First-principles data

Formula	Method	Remark	Result
CdS(100) [F-43m] contacted by LaS(100) [Fm-3m]	r²SCAN+rVV10 with HSE06 band edges	this method failed a lab check: a barrier's change between two metals on one substrate	electron barrier 0.772 eV; hole barrier 1.34 eV
CdS(110) [F-43m] contacted by MgPd(110) [Pm-3m]	r²SCAN+rVV10 with HSE06 band edges	this method failed a lab check: a barrier's change between two metals on one substrate	electron barrier 0.0787 eV; hole barrier 2.03 eV
Fm-3m Pt(111) on R-3c InBO3(10-11), fit 2	r²SCAN+rVV10	-	shortest distance across 2.12 Å; interface dipole 0.563 eV
GaN channel with an a-Be<sub>2</sub>Ga<sub>2</sub>O<sub>5</sub> dielectric	r²SCAN with hybrid band edges	a learned potential made the glass; this method failed a lab check: barrier for electrons	electron barrier 1.45 eV